an O vacancy near the interface of SiO2 on the polar faces of 4H-SiC, 3.1 Å into the amorphous SiO2 from interface 1, the Si face, (0001), of 4H-SiC against SiO2, total charge +1, reaction: Si-H-Si → Si-Si + H on a nearby anion
functional: r2SCAN
remark: one path at one site in one model; only H's modes are counted; not checked against measurements
ΔZPE of the forward barrier for H: -0.064 eV
change in forward barrier height due to zero-point energy, deuterated: -0.045 eV
ZPE correction to the reverse activation energy (H): -0.130 eV
zero-point contribution to the barrier of the back reaction with deuterium: -0.092 eV
zero-point energy correction to the reaction energy, with hydrogen: 0.066 eV
change in reaction energy due to zero-point energy, deuterated: 0.047 eV